Simulation summary

HSE06 run on Hf on Si's site near the interface of Hf0.5Zr0.5O2/SiO2 on Si(001), 1.5 Å into the amorphous SiO2 from interface 2, the first interface of SiO2 with Hf0.5Zr0.5O2, at a site bonded to 4 O (remark: one site in one model; shallow levels aren't counted) finished: most stable charge state over the full Si bandgap = 0.00 e
TASK run on interstitial O near the interfaces of HfO₂ over SiO₂ on Si(110), 3.5 Å into the amorphous HfO2 from interface 3, the second interface of SiO2 with HfO2, bonded to 1 Hf + 1 Si at charge 0, bonded to 2 Hf + 1 Si at charge -2 (remark: one site in one model; shallow levels aren't counted; its depth differs with its charge) finished: most stable charge state over the full Si bandgap = -2 e
r2SCAN run on an N dangling bond (backed by two Si) with Se in place of the N near the interface of nitrided SiO2 on Si(110), 0.2 Å into the Si from interface 2 (remark: one site in one model; shallow levels aren't counted) finished: most stable charge state over the full Si bandgap = 0.00 e
r2SCAN run on Si dangling bond backed by N_2O, with added S, in the interface region of Si₄O₅N₂ on a Si(001) substrate, depth in a-Si₄O₅N₂ = 4.1 Å, relative to interface 1 (remark: one site in one model; shallow levels aren't counted; a lower structure may be missing; the passivant also bonds to other atoms) finished: most stable charge state over the full Si bandgap = -1 e